compound & case & theory & remark & ferroelectric switching barrier [meV per formula unit] & reaction energy of polarization switching, E$_{final}$ − E$_{initial}$, without dopant rearrangement [meV per formula unit] & P$_s$ along c (ΔP/2) [μC/cm2] \\
\hline
wurtzite Al0.75Sc0.25N with Ti on 12.5% of the cation sites and compensating vacancies on 4.17% of the cation sites & stress-free, one quasi-random Al28Sc12Ti6N48 cell, uniform polarization reversal through the layered hexagonal structure & r2SCAN+rVV10 & not checked against measurements & 45.2 & 12.5 & 92.2 \\